Task: estimate the RPBE ΔSCF on r2SCAN+rVV10 geometries result for a surface Ru atom (bonded to 6 Al and 4 Ru, and to Cl of the adsorbate; 0.1 Å above the adsorbate-free surface's top heavy atom) beside intact adsorbed SiH3Cl on clean (110) surface of RuAl (θ = 1.00 nm⁻²) (remark: its lab check passed, but had no case like this; at best metastable, as a reacted form is lower).
Answer: core-level Ru 3d5/2 binding-energy shift (relative to the substrate's own line) 0.04 eV